diamond cubic Si (Fd-3m), S on Si's site next to interstitial Cl, charge 0, spin 1/2, about Cs symmetry, nucleus: Si with 4 Si at 2.35 to 2.36 Å, 3.4 Å from the atom with the most spin; HSE; N↑ − N↓ in the atom's Voronoi cell 0.026 electrons; Ns↑ − Ns↓ in the atom's PAW sphere 0.004 electrons; atomic d spin population ρd (PAW sphere) 0.003 electrons